First-principles data

Crystal & Symmetry & System & Method & Remark & Result \\
\hline
Si & Fd-3m, No. 227 & ordered alloy with C substituting for 1 of 8 Si atoms, cell formula Si7C, SG P-43m, charge 0, shear plane (111), shear direction [11-2], other σij = 0 & DFT-r2SCAN & - & interatomic distance of the Si-Si neighbours stretched most by the load at 17.5% strain in shear 2.391 Å; interatomic distance of the Si-Si neighbours stretched most by the load at 21% strain in shear 2.411 Å; interatomic distance of the Si-Si neighbours stretched most by the load at 24.5% strain in shear 2.433 Å; interatomic distance of the Si-Si neighbours stretched most by the load at 26.5% strain in shear 2.446 Å; interatomic distance of the Si-Si neighbours stretched most by the load at 28% strain in shear 2.456 Å; interatomic distance of the Si-Si neighbours stretched most by the load at 31.5% strain in shear 2.480 Å \\
CoSi2 & Fm-3m, No. 225 & fluorite structure, uniaxial compression along [100], other stress components relaxed & DFT-r2SCAN & past the first instability in r2SCAN & Si–Si bond length (most elongated bond, 14% compressive strain) 2.801 Å; Si–Si bond length (most elongated bond, 16% compressive strain) 2.823 Å; Si–Si bond length (most elongated bond, 18% compressive strain) 2.846 Å; Si–Si bond length (most elongated bond, 20% compressive strain) 2.868 Å; Si–Si bond length (most elongated bond, 22% compressive strain) 2.893 Å; Si–Si bond length (most elongated bond, 24% compressive strain) 2.922 Å \\